Simulation summary

## RePbF6 (space group R-3)
HSE results
electron band mass: 1.80 m_0

## NaCsO (space group P4/nmm)
TM results
remark: doubtful: it relaxed to a cell whose proportions differ from the given one's by over 8%
electron band mass: 0.34 m_0

## SnGe4O9 (space group C2)
HSE results
electron band mass: 1.14 m_0

## ordered AlAs0.75Sb0.25 (space group R3m)
r²SCAN results
electron band mass: 0.32 m_0

## In4CdMgO8 (space group F-43m)
DFT-LDA results
electron band mass: 0.19 m_0

## SbOCl2Br (space group C2/m)
r²SCAN+D3(BJ) results
electron band mass: 1.18 m_0

## TiSiC2 (space group P-4m2)
TASK results
electron band mass: 0.50 m_0

## AlGaSeS (space group Pm)
r²SCAN results
electron band mass: 0.53 m_0